First-principles data

## amorphous InGaZnO_x (In/Ga/Zn molar ratio 2/3/1), O atom (bonded to 3 Ga; 3.38 Å from the defect) at interstitial H (charge -1; as a hydroxyl; nearest metals Ga at 2.4 Å, Ga at 2.5 Å, In at 2.6 Å, Ga at 2.7 Å and In at 2.9 Å)
DFT-r2SCAN results
remark: not checked against measurements; a learned potential made the glass; it may ionize in a larger cell; metals trap two of the electrons, and in HSE06 such forms are almost never as stable as charge +1; without the cell's charged background, about 0.2 eV higher per unit of positive charge; with the core hole its sign may differ
O 1s BE shift (initial state only) vs. mean O BE of the defect-free film: 0.87 eV
O 1s BE shift (initial state only, same atom, defective minus pristine): 0.12 eV